Calculated properties

PET-OMat-S (machine-learned potential) gives zinc-blende indium phosphide (#216) (-1% biaxial strain in the (111) plane) a strain energy Es of 2.071 meV per atom and a direction-averaged in-plane stress σip (positive for tension) of -1.286 GPa.